First-principles data

r2SCAN+rVV10 gives Tl2Ag2SnS4 (#72) a mass per unit volume of 6.54 g/cc, a decomposition energy (negative if stable) of 1 meV atom⁻¹ and a cohesive energy Ec of 3.36 eV/atom.